First-principles data

We ran PET-OMat-S (machine-learned potential) on Sc2MnRh3 [Cmmm] and found that its volume is 15.9 Å³/atom.

When Ta<sub>2</sub>WAl [P4/mmm, No. 123] is calculated with OFR2, the volume is 16.6 Å³/atom.

We ran PET-OMat-S (machine-learned potential) on LuAu<sub>4</sub> [I4/m, No. 87] and found that its volume is 18.9 Å³/atom.

When SrPdSb [P-6m2, No. 187] is calculated with PET-OMat-S (machine-learned potential), the volume is 27.8 Å³/atom.

We ran DFT (PBEsol) on Zn<sub>5</sub>Te<sub>2</sub>SSe<sub>2</sub> [P1, No. 1] and found that its volume is 23.7 Å³/atom.

We ran DFT (r2SCAN) on BaSrPo2 [P4/mmm] and found that its volume is 43.6 Å³/atom.

When Pd<sub>2</sub>Ni [C2/m, No. 12] is calculated with DFT (PBEsol), the volume is 13.3 Å³/atom.

We ran DFT (PBEsol) on CaLa2ThN4 [I4/mmm] and found that its volume is 17.3 Å³/atom.